compound	space group	system	method	remark	result
As1 Mg2 Rb1 Se1	#119	neutral rubidium interstitial, under -1% of biaxial strain in the (001) plane (on the ordered crystal's own axes), 25-atom cell	DFT-r2SCAN	doubtful	net spin moment of the cell 0.113 μB; largest spin moment on one atom 0.001 μB
Li5 O5 Ta1	#12	fluorine-on-oxygen substitution (site 2 of 3), 10% F	DFT-PBE	doubtful	net spin moment of the cell 1 μB
LaLuTa2O8	C2	neutral Ta interstitial, 24-atom cell	LAK	-	net spin moment of the cell 1 μB; largest spin moment on one atom 0.295 μB
La1 O7 Sc1 Si2	#5	neutral lanthanum interstitial, 33-atom cell	DFT-PBE	-	net spin moment of the cell 1 μB; largest spin moment on one atom 0.356 μB
Ca1 Cd1 S1 Se1	#25	gallium-on-cadmium substitution, 25% Ga	DFT-PBE	doubtful	net spin moment of the cell 0.183 μB; largest spin moment on one atom 0.033 μB
Ga1 In1 O3	#8	nitrogen-on-oxygen substitution (next to 1 Ga and 3 In), 16.7% N	DFT-PBE	-	net spin moment of the cell 1 μB; largest spin moment on one atom 0.424 μB
BN	P-6m2	neutral N interstitial, 36-atom cell	rev-vdW-DF2	-	net spin moment of the cell 1 μB; largest spin moment on one atom 0.121 μB
Mo1 S1 Te3 W1	#156	neutral sulfur monovacancy, 24-atom cell	DFT-r2SCAN	doubtful	net spin moment of the cell 0.125 μB; largest spin moment on one atom 0.045 μB
Al3N2P	Imm2	neutral Li interstitial, 30-atom cell	DFT-PBE	doubtful	net spin moment of the cell 0.180 μB; largest spin moment on one atom 0.002 μB
K3 Sb1 Se4	#161	phosphorus-on-selenium substitution (4-fold site), 1 in 16	DFT-PBEsol	-	net spin moment of the cell 0.999 μB; largest spin moment on one atom 0.311 μB
BiSbSe3	-	Ti substituting for Bi in a sheet, 1 in 4	DFT-PBEsol	doubtful: the moment doesn't fit the electron count, so bands are partly filled on this k-mesh	net spin moment of the cell 0.778 μB; largest spin moment on one atom 0.459 μB
EuRu4P12	Im-3	neutral Ru-on-P antisite, 34-atom cell	DFT (LDA)	-	net spin moment of the cell 12.49 μB; largest spin moment on one atom 6.577 μB
CaF2	Fm-3m	S substituting for F, 1 in 16	optB88-vdW	-	net spin moment of the cell 1 μB; largest spin moment on one atom 0.682 μB
MoSeTe	P-6m2	Br substituting for Se, 1 in 8	DFT-r2SCAN	doubtful	net spin moment of the cell 1 μB
GaN	R-3m	neutral N interstitial, 28-atom cell	DFT-PBE	-	net spin moment of the cell 0.971 μB; largest spin moment on one atom 0.324 μB
InGa3Se2S2	P3m1	As substituting for Se (site 2 of 2), 1 in 8	PBE+D3(BJ)	doubtful	net spin moment of the cell 0.214 μB; largest spin moment on one atom 0.027 μB
Al1 As2 B1	#24	neutral antisite boron on the arsenic sublattice (site 1 of 3), 32-atom cell	DFT-PBEsol	doubtful: the k-mesh, or the interpolation on it, may be too coarse	net spin moment of the cell 0.071 μB; largest spin moment on one atom 0.015 μB
Cs1 I1 O3	#160	neutral iodine interstitial, 35-atom cell	r²SCAN+D3(BJ)-ATM	-	net spin moment of the cell 1 μB; largest spin moment on one atom 0.352 μB
In2GaAlO6	P-6m2	Hg substituting for Al, 1 in 4	DFT (LDA)	doubtful	net spin moment of the cell 0.125 μB; largest spin moment on one atom 0.025 μB
Hf1 S8 Ti2 Zr1	#10	vanadium-on-titanium substitution (site 1 of 2), 1 in 4	PBE+D3(BJ)	-	net spin moment of the cell 1.011 μB; largest spin moment on one atom 0.957 μB
Ge1 O8 Si3	#65	antimony-on-silicon substitution (site 1 of 2), 1 in 6	PBE+D3	doubtful	net spin moment of the cell 0.352 μB; largest spin moment on one atom 0.153 μB
N2 Nb1 Ta1	#187	bismuth-on-niobium substitution (site 1 of 2), 1 in 12	TPSS	doubtful	net spin moment of the cell 0.195 μB; largest spin moment on one atom 0.038 μB
cubic GaAs	-	neutral arsenic monovacancy, 32-atom cell	DFT-r2SCAN	doubtful	net spin moment of the cell 0.330 μB; largest spin moment on one atom 0.027 μB
Hf1 S4 Sn1	#156	phosphorus-on-sulfur substitution (site 1 of 4), 1 in 16	DFT-PBE	doubtful	net spin moment of the cell 0.214 μB; largest spin moment on one atom 0.079 μB